Calculated properties

According to r²SCAN+rVV10//rev-vdW-DF2, the surface reaction NiI* → Ni* + I* on the Al/Ni-terminated NiAl(110) surface (remark: the same calculation in rev-vdW-DF2 missed its lab check) has an activation barrier from the adsorbed reactant of 0.47 eV.

At the rev-vdW-DF2 level, the decomposition of surface-bound NH3 to surface-bound NH2 and H on Ru(10-15) with 5.9 coadsorbed C2H5 per nm² (slab area 1.35 × 10⁻¹⁴ cm² per cell) (remark: this method missed its lab check on clean surfaces' barriers; the layer has a lower arrangement that the search missed; the layer rearranges into a higher form than its reference, and a lower one may exist; the search may have missed a lower arrangement of the layer) shows an activation barrier from the adsorbed reactant of 0.89 eV and an energy of the transition state less that on the clean surface, both relative to the gas of 0.62 eV.

At the optB88-vdW//rev-vdW-DF2 level, the reaction SiO* → O* + Si* on Ru/Si-terminated CsCl-type RuSi(110) (remark: the same calculation in rev-vdW-DF2 missed its lab check; a pose that displaces a surface atom is lower) shows an activation barrier from the adsorbed reactant of 0.82 eV.

According to optB88-vdW//rev-vdW-DF2, MoOF4* → MoF4* + O* on Mo(110) precovered with 8.0 O/nm² (slab area 1.12 × 10⁻¹⁴ cm² per cell) (remark: the same calculation in rev-vdW-DF2 missed its lab check on clean surfaces' barriers; the layer rearranges into a higher form than its reference, and a lower one may exist) has an activation barrier from the adsorbed reactant of 0.04 eV, a reverse activation barrier from the separately adsorbed products of 0.71 eV, an energy of the transition state relative to the gas-phase reactant of -2.25 eV and an energy of the transition state less that on the clean surface, both relative to the gas of 1.34 eV.

At the r²SCAN+rVV10//rev-vdW-DF2 level, the reaction Hf(N(CH3)2)(NH)* → Hf(HN(CH3)2)N* on Hf/N-terminated HfN(100) (remark: the same calculation in rev-vdW-DF2 missed its lab check; the program warned about an electronic state) shows an activation barrier from the adsorbed reactant of 2.29 eV.

At the optB88-vdW//rev-vdW-DF2 level, W–Br bond cleavage in adsorbed WBr on W(110), leaving W* and Br* (remark: the same calculation in rev-vdW-DF2 missed its lab check) shows an activation barrier from the adsorbed reactant of 0.26 eV.

According to rev-vdW-DF2, the reaction CH2CHC(O)CHCCC* → CH2CC(O)CHCCC* + H* on Ir(211) (remark: this method missed its lab check; the barrier may be far too high, as the path may not begin at the reactant's lowest pose) has an activation barrier from the adsorbed reactant of 0.78 eV.

At the rev-vdW-DF2 level, OSiO* → SiO* + O* on Rh(211) (remark: this method missed its lab check) shows an activation barrier from the adsorbed reactant of 1.42 eV.

According to r²SCAN+rVV10//rev-vdW-DF2, CH3NC(CH3)NCH* → CH3NC(CH3)NC* + H* on Cu(111) (remark: the same calculation in rev-vdW-DF2 missed its lab check) has an activation barrier from the adsorbed reactant of 1.00 eV.

At the r²SCAN+rVV10//rev-vdW-DF2 level, the elementary step Ti(NH)F4* → Ti(NH)F3* + F* at the N/Ti-terminated (100) surface of TiN (remark: the same calculation in rev-vdW-DF2 missed its lab check) shows an activation barrier from the adsorbed reactant of 1.33 eV.

According to RPBE//rev-vdW-DF2, the reaction TiHBr3* → TiBr3* + H* on Al-terminated Al3Ti(110) has an activation barrier from the adsorbed reactant of 0.69 eV.

According to RPBE//rev-vdW-DF2, the elementary step CH3NCH* → CH3NC* + H* on the Al-terminated (110) surface of γ-TiAl has an activation barrier from the adsorbed reactant of 0.25 eV.